{"formula": "Rh3GeBi2", "sg": "#36", "xc": "PBEsol", "ΔH_f [eV/atom]": -0.31}